Computed values

methylated silica glass (SiCOH) with equal numbers of methyl groups and Si atoms (simulation cell Si<sub>22</sub>C<sub>22</sub>O<sub>33</sub>H<sub>66</sub>), one H2O molecule, at one cell's bottleneck, centred 1.65 Å from the nearest atom of the undisturbed glass, closest contact H to H 2.07 Å; PBE0-D3(BJ) on r2SCAN+rVV10 geometries (remark: not checked against measurements; the glass is a bond-switching model; a lower path may be missing); permeation barrier (highest point on the lowest-barrier path through the glass, relative to the free gas) -0.08 eV; activation energy for diffusion, from the most stable site to the top of the easiest path through the glass 0.43 eV
porous OSG (SiCOH) with CH3/Si = 2/3 (Si<sub>27</sub>C<sub>18</sub>O<sub>45</sub>H<sub>54</sub> cell), one CH4 molecule; r2SCAN+rVV10 (remark: not checked against measurements; the glass is a bond-switching model; in some cells a lower path may be missing, or the top is approximate, as no saddle converged, or one of the path's saddles is unconfirmed, so the barrier may be too low, or the gas only turns or shifts at the saddle, or what the saddle joins is unconfirmed); median percolation barrier for permeation through 5 glass cells, each measured from the free gas -0.14 eV; zero-point-corrected permeation barrier (maximum along the most favorable pathway through the glass, referenced to the isolated gas-phase species, median of 5 simulation cells) -0.10 eV; median diffusion barrier over 5 cells (highest point on the lowest-barrier path through the glass, relative to the lowest-energy site) 0.11 eV; E<sub>diff</sub> incl. ZPE (top of easiest path through the glass vs. lowest site, median of 5 cells) 0.12 eV
amorphous SiOCN with 11 at.% H (Si<sub>40</sub>O<sub>40</sub>N<sub>18</sub>C<sub>10</sub>H<sub>14</sub> model), one NO molecule, at one cell's bottleneck, in a ring of 10 Si, 2 C, 2 N and 6 O atoms, centred 2.16 Å from the nearest atom of the undisturbed glass, closest contact N to O 2.30 Å; r2SCAN+rVV10 (remark: not checked against measurements; the glass is a bond-switching model; the search can miss sites where the gas takes an electron or reacts); permeation barrier (highest point on the lowest-barrier path through the glass, relative to the free gas) 0.38 eV; activation energy for diffusion, from the most stable site to the top of the easiest path through the glass 0.76 eV; zero-point energy correction to the permeation barrier 0.05 eV
non-crystalline InGaZnO<sub>4</sub>, one He atom, at one cell's bottleneck, in a ring of 2 Ga, 2 Zn and 4 O atoms, centred 1.26 Å from the nearest atom of the undisturbed glass, closest contact He to O 2.07 Å; r2SCAN on r2SCAN+rVV10 geometries (remark: not checked against measurements; a learned potential made the glass; bonds of the glass change; the energy may include a settling of the glass); permeation barrier (highest point on the lowest-barrier path through the glass, relative to the free gas) 1.80 eV; activation energy for diffusion, from the most stable site to the top of the easiest path through the glass 1.54 eV